DFT results

* SrZrO3 (perovskite, 8 f.u. cell, 1 Mg in place of Zr, 2 La in place of Sr), most stable configuration found, fully relaxed, P1 symmetry, pseudocubic a ≤ b ≤ c, clamped single-domain values at 0 K: LDA (remark: the same calculation in r2SCAN+rVV10 missed its lab check; the cell is polar, so this may be a frozen ferroelectric's response) minimum eigenvalue of the total (electronic + ionic) dielectric tensor 28.7, middle eigenvalue of the static dielectric tensor 29.2, static dielectric constant ε_s (largest principal component) 33.6
* rutile TiO2 with 1 Ti replaced by La and 1 by P in a supercell of 16 formula units, lowest-energy configuration found, relaxed to zero stress, space group P1, ideal rutile axes with a ≤ b, single domain at 0 K and constant strain: GGA-PBEsol (remark: the same calculation in r2SCAN+rVV10 missed its lab check; the rutile cell is partly reconstructed; the rutile cell can't hold a distortion that may lower it; the cell is polar, so this may be a frozen ferroelectric's response; undoped rutile TiO2 comes out much too soft) minimum eigenvalue of the total (electronic + ionic) dielectric tensor 33.6, middle eigenvalue of the static dielectric tensor 95.8, static dielectric constant ε_s (largest principal component) 106
* perovskite SrZrO3 with 1 Bi for Sr and 1 Li for Sr in 8 formula units, lowest arrangement found, stress-free, space group Pm, pseudocubic axes a ≤ b ≤ c, single domain at 0 K and fixed strain: GGA-PBEsol (remark: the same calculation in r2SCAN+rVV10 missed its lab check; the cell is polar, so this may be a frozen ferroelectric's response) minimum eigenvalue of the total (electronic + ionic) dielectric tensor 35.9, middle eigenvalue of the static dielectric tensor 38.1, static dielectric constant ε_s (largest principal component) 49.8
* perovskite SrZrO3 with 1 Y for Zr and 1 F for O in 8 formula units, lowest arrangement found, stress-free, space group P1, pseudocubic axes a ≤ b ≤ c, single domain at 0 K and fixed strain: LDA (remark: the same calculation in r2SCAN+rVV10 missed its lab check; the cell is polar, so this may be a frozen ferroelectric's response) minimum eigenvalue of the total (electronic + ionic) dielectric tensor 28.0, middle eigenvalue of the static dielectric tensor 28.5, static dielectric constant ε_s (largest principal component) 35.5
* Cd-alloyed BaTiO3 perovskite with 1 Cd on the Ba sublattice per 8 formula units, stress-free, space group Amm2, pseudocubic axes a ≤ b ≤ c, single domain at 0 K and fixed strain: GGA-PBEsol (remark: the same calculation in r2SCAN+rVV10 missed its lab check; a very soft mode makes the permittivity uncertain along one axis; functionals disagree over twofold along one direction; functionals give different space groups; the cell is polar, so this may be a frozen ferroelectric's response) minimum eigenvalue of the total (electronic + ionic) dielectric tensor 27.6, middle eigenvalue of the static dielectric tensor 64.6, static dielectric constant ε_s (largest principal component) 1900
* perovskite SrTiO3 with 2 Ba for Sr and 2 Hf for Ti in 8 formula units, one quasi-random cell, stress-free, space group Cc, pseudocubic axes a ≤ b ≤ c, single domain at 0 K and fixed strain: LDA (remark: the same calculation in r2SCAN+rVV10 missed its lab check; the cell is polar, so this may be a frozen ferroelectric's response; omits the quantum motion that keeps real SrTiO3 non-polar) minimum eigenvalue of the total (electronic + ionic) dielectric tensor 54.4, middle eigenvalue of the static dielectric tensor 107, static dielectric constant ε_s (largest principal component) 111
* (001) TiO2/ZrO2 SL (anatase), 5 and 1 cation planes in turn, stress-free, space group C2221, the ideal anatase cell's axes a ≤ b, single domain at 0 K and fixed strain: LDA (remark: the same calculation in r2SCAN+rVV10 missed its lab check; functionals disagree on whether it's polar) minimum eigenvalue of the total (electronic + ionic) dielectric tensor 22.4, middle eigenvalue of the static dielectric tensor 106, static dielectric constant ε_s (largest principal component) 108